DFT results

LiBr2F (P4/mmm) by DFT (LDA) -> formation energy -1.4 eV per atom
tetragonal HfSnSi2O8 (I-4m2), [001] axis strained uniaxially by -0.5% by DFT-PBEsol -> electron effective mass m* 0.42 m₀
Sn6C5Ge (Pmm2) by DFT-PBEsol -> density of states within about 0.4 eV of the Fermi energy 0.086 states/eV per atom
scheelite LaNbO4, under biaxial strain of +0.5% in the (001) plane by DFT (r2SCAN) -> strain energy per atom 0.551 meV/atom, mean in-plane stress σ∥ (positive = tensile) 1.234 GPa
fluorite-type Al2Cu, under biaxial strain of -1.5% in the (001) plane by PET-OMat-S (machine-learned potential) -> minimum optical phonon frequency ω_min at the Γ point (imaginary modes negative) 257.7 cm^-1
TiAl (P-6m2) by DFT (LDA) -> V/N 16 Å³/atom
tetragonal TaRuCoAl (P4mm), under biaxial strain of +0.75% in the (001) plane by PET-OMAD-S (machine-learned potential) -> minimum optical phonon frequency ω_min at the Γ point (imaginary modes negative) 143.5 cm^-1
zinc blende ZnS, under biaxial strain of -1% in the (001) plane by DFT (LDA) -> density 4.371 g/cm^3, mean distance to the closest neighbouring atom 2.291 Å, minimum first-shell coordination distance d_min of S 2.291 Å, longest S–neighbour distance in the first coordination sphere 2.291 Å, out-of-plane strain ε⊥ for the (001) orientation 1.205 %; vs observed: unstrained ZnS (sphalerite, F-43m): density = 4.09 g/cm³